At the PBEsol level, hafnium substituting for zirconium (HfZr) in ZrAuIn in #186 (substituted fraction x = 1/12) shows a substitution energy of 0.3 eV.

According to LDA, BaPbMgF6 in Cmcm has a calculated band gap of 4.9 eV.

According to SOGGA, TaTiP₂ in #7 has a density of states within about 0.4 eV of the Fermi level of 0.662 states/eV per atom.

At the HISS level, Y₄AgIn in #123 shows a calculated band gap of 0.0 eV.

At the r2SCAN level, the (11-20) surface of Ti2GaC in R3m (4.6 Å film) shows a work function of 3.5 eV.

At the PET-MAD-S 1.6+D3(BJ) (machine-learned potential) level, FrICl2 in R-3m shows a shear modulus (Hill average) of 10.69 GPa, a Young's modulus (Hill average) of 27.71 GPa, an elastic constant C11 of 37.51 GPa, an elastic constant C12 of 16.69 GPa, an elastic constant C13 of 10.83 GPa and an elastic constant C33 of 53.02 GPa.

At the HSEsol level, MgBe₂Se₃ in #9 shows a calculated smallest direct gap of 3.729 eV.

According to r2SCAN, Zr12In2BiSb in Fm-3 has a density of states within about 0.4 eV of the Fermi level of 1.128 states/eV per atom and an energy of mixing from Zr6InBi and Zr6InSb in the Pm-3 structure of -5.620 meV/atom.

According to HSE06, a (110)-oriented TiPt₂Cu surface in #123 (d_slab = 11.4 Å) has a density of states within about 0.2 eV of the Fermi level of 0.264 states/eV per atom.

According to SCAN+rVV10, Hf substituting for Pt in 1T-PtSe2 in P-3m1 (1 in 9) has a density of states within about 0.4 eV of the Fermi level of 0.047 states/eV per atom.

According to HSE06, LiVSi₂O₆ pyroxene has a calculated band gap of 3.1 eV.

At the PBEsol level, thallium substituting for germanium (TlGe) in TiRuFeGe in #216 (substituted fraction x = 1/8) shows a substitution energy of 2.8 eV.